Simulation summary

Q: What does PET-OMat-S (machine-learned potential) give for the (100) surface of SiGe (C2/m) (12.8 Å film, hydrogen-capped)?
A: The surface formation energy with respect to the bulk and H2 molecules is 0.143 J/m^2.

Task: estimate the GGA-PBEsol result for the (001) surface of Ge (P43212) (9.0 Å film, hydrogen-capped) (remark: doubtful: it includes the strain energy of another functional's geometry).
Answer: surface formation energy with respect to the bulk and H2 molecules 0.487 J/m^2

Task: estimate the MACE-MPA-0 (machine-learned potential) result for wurtzite SiC(11-20) (H-capped slab of thickness 7.7 Å).
Answer: surface formation energy with respect to the bulk and H2 molecules -0.368 J/m^2

Task: estimate the PET-MAD-S 1.6 (machine-learned potential) result for diamond cubic Si(001) (H-capped slab of thickness 10.9 Å).
Answer: surface formation energy with respect to the bulk and H2 molecules 0.603 J/m^2

Q: What does r²SCAN give for the (10-10) surface of lonsdaleite (C) (P63/mmc) (8.7 Å film, hydrogen-capped) (remark: doubtful: it includes the strain energy of another functional's geometry)?
A: The surface formation energy with respect to the bulk and H2 molecules is -0.667 J/m^2.